With DFT-PBEsol, we obtain for C-site P (P_C) (site 3 of 4) in Si2CGe (P3m1) (1 out of 12) a DOS within ~0.4 eV of EF of 0.197 states/eV per atom.

With rev-vdW-DF2, we obtain for a neutral Nb vacancy (next to 6 Se) in Nb2W2Se5Te3 (P3m1) (36-atom cell) a DOS within ~0.4 eV of EF of 0.463 states/eV per atom.

With PBE+SOC, we obtain for Ru3Ir (Pm-3m) a DOS within ~0.4 eV of EF of 1.039 states/eV per atom.

With DFT-r2SCAN, we obtain for neutral H in an interstitial position (H_i) in TaWSe3Te (P3m1) (24-atom supercell) a DOS within ~0.4 eV of EF of 0.303 states/eV per atom.